DFT results

compound	symmetry	system	functional	result
Ba2ErPO6	Fm-3m	+1.6% axial strain in the [110] direction	DFT (PBEsol)	crystal density 7.419 g cm⁻³; average nearest-neighbour interatomic distance 2.010 Å; d_min(Ba–first shell) 2.810 Å; longest Ba–X distance (X = first-shell neighbor) 2.871 Å; average transverse strain -0.405 %
Mg2Ni3Si	R-3m	-	AM05	DOS within ~0.2 eV of E_F 0.387 states/eV per atom